Simulation summary

## Ni6CoPt (space group P-6m2)
DFT (LDA) results
remark: doubtful: it includes the strain energy of another functional's geometry
mixing energy relative to Ni3Pt and Ni3Co in the P63/mmc structure: 12.7 meV per atom